Computed values

[HSE06] LaSSeY in R3m, Y-site Hf, 1 in 7: density of states within about 0.4 eV of the Fermi level = 0.361 states/eV per atom
[HSE06] TaPt in Pmma (remark: doubtful: it includes the strain energy of another functional's geometry): formation energy = -0.7 eV/atom
[LDA] HfTe in P-6m2 (remark: doubtful: it includes the strain energy of another functional's geometry): formation energy = -0.7 eV/atom
[N12-SX] rubidium perrhenate (RbReO4) in I41/a, (001)-oriented surface, 13.0 Å film: computed smallest direct gap = 6.015 eV
[PBEsol] LiPbYb in P-6m2: density of states within about 0.2 eV of the Fermi level = 5.940 states/eV per atom
[r²SCAN+D3(BJ)-ATM] Pd2P in Fm-3m, (111) surface, 19.6 Å film: work function = 4.4 eV
[LDA] RbSTl in P3m1, S-site Te, 1 in 9 (remark: doubtful: it includes the strain energy of another functional's geometry): substitution energy = 0.4 eV
[LDA] I3InSn in R-3, (11-20)-oriented surface, 8.0 Å film (remark: doubtful: it includes the strain energy of another functional's geometry): surface energy = 0.2 J/m2
[PBEsol+DMFT] Fe4Ni2Pt3 in C2/m: largest lasting moment of a d shell in the paramagnet = 2.419 μB, largest instantaneous moment of a d shell = 2.710 μB
[MS1] CNTa2 in P-6m2, (11-20)-oriented surface, 4.5 Å film: density of states within about 0.2 eV of the Fermi level = 0.710 states/eV per atom
[PBEsol] ZrWC2 in P3, Hf substituting for Zr (6-fold site), 1 in 9: substitution energy = -0.1 eV
[r²SCAN] La3Ru2Sn7 in P2/m, Sn-site Pb (site 3 of 4), 1 in 14: substitution energy = 0.5 eV
[r²SCAN] La2NiO6Pt in C2/m, Ni-site Ga, 1 in 4 (remark: not the ground state): lattice constant a = 9.716 Å, lattice constant b = 5.522 Å, lattice constant c = 5.675 Å, mean distance from the doped site to its 6 nearest neighbours = 1.985 Å, change in volume per atom = 0.350 %
[PBEsol] Se3Tl2Zr in P21/m, neutral interstitial Ar, 24-atom cell, from the pure elements: formation energy = 2.3 eV
[r²SCAN] CuMg4Pt in I422, (100)-oriented surface, 12.8 Å film: surface energy = 1.2 J/m2
[PBEsol] BiLiSr in P4/nmm: shear modulus (Hill average) = 22.48 GPa, Young's modulus (Hill average) = 54.62 GPa, elastic constant C11 = 69.15 GPa, elastic constant C12 = 12.68 GPa, elastic constant C13 = 21.33 GPa, elastic constant C33 = 42.42 GPa
[rev-vdW-DF2] HfMoSb in I4/mmm, neutral Mo antisite on the Hf site, 30-atom cell: density of states within about 0.4 eV of the Fermi level = 0.467 states/eV per atom
[PBEsol] CaO5V2 in Pmmn, vanadium-site Fe, 1 in 8 (remark: not the ground state): substitution energy = 2.9 eV
[PBEsol] In4GaN5 in R3m, neutral F interstitial, 30-atom cell: net spin moment of the cell = 0.957 μB, largest spin moment on one atom = 0.592 μB
[r²SCAN] Au3Ba2Si in Pmm2, Au-site Ag (next to 2 Si), 1 in 12: density of states within about 0.4 eV of the Fermi level = 0.527 states/eV per atom
[BEEF-vdW] LaNi4Zn2 in I4/mmm, neutral La vacancy, 28-atom cell: density of states within about 0.4 eV of the Fermi level = 1.006 states/eV per atom
[MGGAC] MgPd6W in P4/mmm, neutral vacancy on the Pd sublattice (next to 2 Mg, 8 Pd and 2 W), 32-atom cell: density of states within about 0.4 eV of the Fermi level = 0.457 states/eV per atom
[r²SCAN+rVV10] Cs2VBr6 in Fm-3m, Sb substituting for V, 1 in 4: net spin moment of the cell = 4 μB, largest spin moment on one atom = 1.421 μB
[HSE06] MoW2 in I4/mmm, (001)-oriented surface, 9.4 Å film: computed band gap = 0.0 eV